{"compound": "CrKO7V2", "space_group": "P2/c", "method": "r2SCAN+U", "modulus of rigidity [GPa]": 43, "Young's modulus (Y) [GPa]": 108}
{"compound": "double perovskite CoIrLa2O6", "method": "time-dependent r2SCAN", "main EELS peak energy (TDDFT) [eV]": 31.2}